Compound & System & Method & Remark & Hf 4f7/2 relative binding energy (substrate line set to zero) [eV] \\
\hline
fluorinated monoclinic HfO2(001) surface with 7.6 bridging F atoms per nm² & surface Hf atom (bonded to 4 O and 2 F, and to As of the adsorbate; 1.0 Å below the adsorbate-free surface's top heavy atom) beside intact adsorbed AsH3, surface concentration Γ = 0.95 nm⁻² & PBEsol ΔSCF on r2SCAN+rVV10 geometries & its lab check passed, but had no case like this; one of several forms of this termination; the surface is metastable, as it has a lower form; less sure for a transition metal in a compound & 0.03 \\